Within HISS, the AgAuCaSr (110) surface (space group F-43m) (5.2 Å film) is found to have a work function of 2.5 eV.
Vanadium substituting for Ti (site 1 of 3) in C4Si2TaTi5 (space group P-3m1) (1 in 20) was studied in r2SCAN+SOC, where its electronic DOS in a window of about ±0.4 eV centered on the Fermi energy equals 0.321 states/eV per atom.
Within DFT (PBEsol), the PbSe6Sn5 (010) surface (space group C2/m) (12.7 Å film) is found to have a surface formation energy of 0.4 J m-2.
Pb substituting for Sn in Cu2SSe3SnZn (space group P1) (1 in 4) was studied in DFT (LDA) (remark: doubtful: it includes the strain energy of another functional's geometry), where its substitutional energy equals 0.5 eV.
Co substituting for Ru in AlIrRuZr (space group F-43m) (1 in 8) was studied in DFT (LDA) (remark: doubtful), where its total spin magnetic moment of the cell equals 0.400 Bohr magnetons and its largest local magnetic moment (spin contribution) equals 0.365 Bohr magnetons.
Within DFT (PBEsol), Cu substituting for Co in UCo2Ge2 (space group I4/mmm) (1 in 10) (remark: doubtful) is found to have a spin polarization near EF of 53.71 % and a total spin magnetic moment of the cell of 12.82 Bohr magnetons.
The neutral Al vacancy (next to 1 N) in Al3AsN2 (space group P63mc) (48-atom cell, from the pure elements) was studied in PET-OMat-S (machine-learned potential), where its E_f equals -1.2 eV.
the CuLi5O4 (100) surface (space group C2/m) (8.9 Å film) was studied in hybrid DFT (HSE06), where its calculated band-gap energy equals 2.4 eV.
Within TM, the Nb2TiZn6 (10-10) surface (space group P6/mmm) (12.6 Å film) is found to have a work function of 4.8 eV.
Ge substituting for Al (site 3 of 4) in ordered AlP0.5As0.5 (space group R3) (1 in 16) was studied in DFT (PBEsol) (remark: doubtful: the moment doesn't fit the electron count, so bands are partly filled on this k-mesh), where its calculated max. energy gap near EF equals 0.393 eV and its calculated gap between the highest occupied and lowest unoccupied levels equals 0.000 eV.
the Cu3O4Ti (010) surface (space group Cm) (4.4 Å film) was studied in DFT (r2SCAN), where its surface formation energy equals 0.9 J m-2.
Zn substituting for In in InMnRh2 (space group Fm-3m) (1 in 8) was studied in DFT (r2SCAN) (remark: not the ground state), where its substitutional energy equals 0.6 eV.
Within DFT (PBEsol), Ag3ZnIn8 (space group Pm-3m) is found to have a bulk modulus B0 of 58 GPa.
Within DFT (r2SCAN), the C3V4 (10-11) surface (space group R-3m) (5.0 Å film) is found to have a surface formation energy of 3.6 J m-2.
Within DFT (PBEsol), Pt5Rh2Ru7 (space group P3m1) is found to have an elastic stiffness constant C33 of 483.9 GPa, an elastic stiffness constant C44 of 60.14 GPa and a VRH Poisson's ratio of 0.348.
Within DFT (r2SCAN), Se substituting for S in Y2CuS2Te2O14 (space group P-1) (1 in 6) (remark: doubtful: two programs disagree under PBEsol) is found to have a calculated max. energy gap near EF of 1.936 eV and a calculated gap between the highest occupied and lowest unoccupied levels of 1.470 eV.
Within MS1, a thin film exposing the (0001) face of CoIr4 (about 11 Å thick ({111} on the underlying cubic axes), with Pt for the outermost Ir) is found to have a calculated band-gap energy of 0.0 eV.
the BiInTe (010) surface (space group Pnma) (8.9 Å film) was studied in DFT (PBEsol), where its surface formation energy equals 0.5 J m-2.
Within hybrid DFT (HSE06), a neutral Mg-on-Zn antisite (site 1 of 2) in MgTe3Zn2 (space group Cmc21) (24-atom cell, from the pure elements) is found to have an E_f of -0.8 eV.
Sb2OS2 (space group Cmc21) was studied in DFT (r2SCAN), where its conduction-band effective mass equals 0.26 m_e.
Within hybrid DFT (HSE06), the ordered In0.8Ga0.2As0.4Sb0.6 (010) surface (space group Imm2) (8.9 Å film) is found to have a conduction band minimum below the vacuum level of 4.0 eV.
The (101) surface of tetragonal YNbO4 (space group I41/a) (14.0 Å film) was studied in DFT (PBEsol), where its conduction band minimum below the vacuum level equals 2.0 eV.
Ir substituting for In in delafossite silver indium oxide (space group R-3m) (1 in 7) was studied in DFT (r2SCAN), where its calculated max. energy gap near EF equals 0.659 eV and its calculated gap between the highest occupied and lowest unoccupied levels equals 0.000 eV. In the lab, undoped AgInO2 (α, delafossite, R-3m) shows a band gap of 1.92 eV.
La4N2Se3 (space group C2/c) was studied in DD-RSH-CAM, where its calculated max. energy gap near EF equals 2.592 eV and its calculated gap between the highest occupied and lowest unoccupied levels equals 2.592 eV.
Within DFT (LDA), the neutral N vacancy (site 2 of 3) in Al2InN3 (space group Cc) (36-atom cell) (remark: doubtful: the moment doesn't fit the electron count, so bands are partly filled on this k-mesh) is found to have a total spin magnetic moment of the cell of 0.837 Bohr magnetons and a largest local magnetic moment (spin contribution) of 0.058 Bohr magnetons.
Fe substituting for Ru (site 2 of 2) in six-layer hexagonal barium ruthenate (1 in 6) was studied in DFT (r2SCAN), where its a equals 5.727 Å, its lattice constant c equals 14.04 Å, its average distance from the impurity site to the 6 nearest atoms equals 2.027 Å and its relative change in volume per atom equals 0.698 %.
Within DFT (r2SCAN), the Au2Se4SiSr (100) surface (space group I222) (9.8 Å film) is found to have a surface formation energy of 0.5 J m-2.
A neutral Ge-on-Sn antisite (site 2 of 4) in Ge5Sn2 (space group P1) (28-atom cell) was studied in r2SCAN+SOC, where its electronic DOS in a window of about ±0.4 eV centered on the Fermi energy equals 0.044 states/eV per atom.
Within r2SCAN+rVV10, Se substituting for Sb (5-fold site) in stibnite antimony trisulfide (1 in 16) is found to have an a of 11.41 Å, a cell length b of 3.850 Å, a lattice constant c of 11.20 Å, an average distance from the impurity site to the 5 nearest atoms of 2.801 Å and a relative change in volume per atom of -0.317 %.
Within rVV10, a neutral Te-on-Mo antisite (site 1 of 3) in TaMo3Se6Te2 (space group Cm) (24-atom cell) (remark: doubtful: the average over energy may be far from the value at the Fermi level itself, and can even change the other way) is found to have an electronic DOS in a window of about ±0.4 eV centered on the Fermi energy of 0.292 states/eV per atom.
the ordered Hg0.5Zn0.5S (110) surface (space group Pmn21) (10.6 Å film) was studied in DFT (r2SCAN), where its surface formation energy equals 0.6 J m-2.
Within hybrid DFT (HSE06), Sb substituting for Sn in Ag6InSn (space group P-6m2) (1 in 6) is found to have an electronic DOS in a window of about ±0.4 eV centered on the Fermi energy of 0.249 states/eV per atom.